Computed values

Compound; Case; Theory; Remark; Result
amorphous HfO2 on an amorphous InGa3Zn2O8 substrate; "O atom (bonded to 1 Ga at 1.82 Å and 2 Zn at 1.84 to 1.94 Å; 1.3 Å into the amorphous InGa3Zn2O8 from the interface) in a stack"; r²SCAN ΔSCF on HSE06 geometries; "atoms' shifts narrowly missed their lab check; one small model of the interface"; O 1s CLS vs. mean BE inside a-InGa3Zn2O8 -0.98 eV
a-InGaZnO4 at a low density of 4.75 g/cm³; "O atom (neighbours Zn at 1.92 Å (which has 4 O), In at 2.09 Å (4 O), In at 2.45 Å (6 O), In at 2.48 Å (5 O); 2.73 Å from the defect) at an O vacancy (charge +2; the missing O was bonded to 2 In and 1 Zn; nearest metals In at 2.2 Å, Zn at 2.3 Å, In at 2.4 Å, Ga at 3.2 Å and In at 3.5 Å)"; HSE06 ΔSCF on r²SCAN geometries; "not checked against measurements; a learned potential made the glass; includes a lasting rearrangement of the glass; without the cell's charged background, about 0.2 eV higher per unit of positive charge"; O 1s core-level binding energy shift relative to the O average in the defect-free film 0.05 eV